SevenNet-0 (machine-learned potential) run on trigonal AlAs5Ga5P (P3m1), uniaxially strained by +1.5% along [1-100] finished: energy relative to the unstrained structure = 1.232 meV/atom, uniaxial stress σ (positive in tension) = 1.136 GPa
rigid-ion Morse (force field) run on hexagonal TiSiO4 (titanium orthosilicate) (P63mc), +0.5% equibiaxial strain in (0001) finished: energy relative to the unstrained structure = 0.552 meV/atom, ⟨σ∥⟩ (tension positive) = 0.921 GPa